Simulation summary

Ti3NbFe2 (space group No. 123), (110) face, 4.1 Å slab by r2SCAN → specific surface energy 2.3 J/m²
L12 Mn3Sb, (111) face, 6.5 Å slab by LDA (remark: doubtful: it includes the strain energy of another functional's geometry) → specific surface energy 1.2 J/m²
YScAsTe (space group No. 160), (11-20) face, 8.0 Å slab by HSEsol (remark: doubtful: it includes the strain energy of another functional's geometry) → specific surface energy 1.1 J/m²
RhSn4 (space group No. 68), (110) face, 5.5 Å slab by LDA (remark: doubtful: it includes the strain energy of another functional's geometry) → specific surface energy 0.7 J/m²
Ag3Cu (space group No. 187), (11-20) face, 4.2 Å slab by HSE06 (remark: doubtful: it includes the strain energy of another functional's geometry) → specific surface energy 0.9 J/m²
BaMg2AgZn (space group No. 107), (100) face, 9.1 Å slab by r2SCAN+SOC → specific surface energy 0.7 J/m²
Pd2NiAu (space group No. 166), (10-10) face, 5.6 Å slab by HISS (remark: doubtful: it includes the strain energy of another functional's geometry) → specific surface energy 1.5 J/m²
TiSi (space group Cmcm), (010) surface, 4.7 Å film by HSE12s (remark: doubtful: it includes the strain energy of another functional's geometry) → specific surface energy 1.8 J/m²
Ba5Mg (space group No. 12), (100) face, 6.8 Å slab by r2SCAN → specific surface energy 0.3 J/m²
HgTl4S2 (space group No. 2), (100) face, 15.5 Å slab by PBEsol → specific surface energy 0.2 J/m²
CuZnGaSe3 (space group No. 8), (010) face, 4.0 Å slab by PBEsol → specific surface energy 0.3 J/m²
Co4NiAl5 (space group No. 123), (110) face, 8.0 Å slab by HSE06 (remark: doubtful: it includes the strain energy of another functional's geometry) → specific surface energy 2.3 J/m²